First-principles data

Q: What does HISS + transition-state theory with r²SCAN prefactors give for V_O defect in amorphous In2O3 (mean over samples) (remark: a learned potential made the glass; not checked against measurements)?
A: The activation energy E_a for diffusion of the defect with charge +2 between 100 and 400 °C is 1.27 eV.

Task: estimate the DD-PBE0 + transition-state theory with r²SCAN prefactors result for hydrogen interstitial (H_i) in amorphous In-Zn oxide with In:Zn = 1:2 (156-atom sample no. 4) (remark: a learned potential made the glass; the activation energy is too high, to judge by measurements).
Answer: activation energy E_a for diffusion of the defect with charge +1 between 100 and 400 °C 1.12 eV and log10 of the diffusion pre-exponential factor D_0 in cm²/s, charge state +1, 100 to 400 °C -1.5

Q: What does HSE06 + transition-state theory with r²SCAN prefactors give for H interstitial defect in a low-density amorphous InGaZnO4 network (4.75 g cm⁻³) (168-atom sample no. 4) (remark: a learned potential made the glass; the activation energy is too high, to judge by measurements)?
A: The activation energy E_a for diffusion of the defect with charge +1 between 100 and 400 °C is 1.37 eV and the log10 of the diffusion pre-exponential factor D_0 in cm²/s, charge state +1, 100 to 400 °C is -1.4.

Task: estimate the HSE06 (relaxed in HSE06) + transition-state theory with r²SCAN prefactors result for oxygen vacancy in amorphous In–Ga–O (In:Ga = 1:2) (180-atom sample no. 1) (remark: a learned potential made the glass; not checked against measurements; a lower path may be missing).
Answer: activation energy E_a for diffusion of the defect with charge +2 between 100 and 400 °C 1.31 eV and log10 of the diffusion pre-exponential factor D_0 in cm²/s, charge state +2, 100 to 400 °C -0.2

Task: estimate the HSE06 (relaxed in HSE06) + transition-state theory with r²SCAN prefactors result for oxygen vacancy in 1:1:4 amorphous In-Ga-Zn oxide (In:Ga:Zn cation ratio) (156-atom sample no. 2) (remark: a learned potential made the glass; not checked against measurements; corrected for the glass's own relaxation).
Answer: activation energy E_a for diffusion of the defect with charge +2 between 100 and 400 °C 1.52 eV and log10 of the diffusion pre-exponential factor D_0 in cm²/s, charge state +2, 100 to 400 °C 0.7

Q: What does DD-PBE0 + transition-state theory with r²SCAN prefactors give for oxygen vacancy in 10:1:1 amorphous In-Ga-Zn oxide (In:Ga:Zn cation ratio) (177-atom sample no. 3) (remark: a learned potential made the glass; not checked against measurements; corrected for the glass's own relaxation)?
A: The activation energy E_a for diffusion of the defect with charge +2 between 100 and 400 °C is 1.42 eV and the log10 of the diffusion pre-exponential factor D_0 in cm²/s, charge state +2, 100 to 400 °C is -0.7.

Q: What does r²SCAN + transition-state theory give for oxygen vacancy in 4:1:1 amorphous In-Ga-Zn oxide (In:Ga:Zn cation ratio) (174-atom sample no. 4) (remark: a learned potential made the glass; not checked against measurements; corrected for the glass's own relaxation)?
A: The activation energy E_a for diffusion of the defect with charge +2 between 100 and 400 °C is 1.18 eV and the log10 of the diffusion pre-exponential factor D_0 in cm²/s, charge state +2, 100 to 400 °C is -0.9.

Q: What does HISS + transition-state theory with r²SCAN prefactors give for oxygen vacancy in amorphous In–Ga–O (In:Ga = 2:1) (180-atom sample no. 1) (remark: a learned potential made the glass; not checked against measurements)?
A: The activation energy E_a for diffusion of the defect with charge +2 between 100 and 400 °C is 1.39 eV and the log10 of the diffusion pre-exponential factor D_0 in cm²/s, charge state +2, 100 to 400 °C is -0.8.